DFT results

TaNbN2 (Pmc21) was studied in PET-OMAD-S (machine-learned potential), where its V/N equals 12.7 Å3/atom.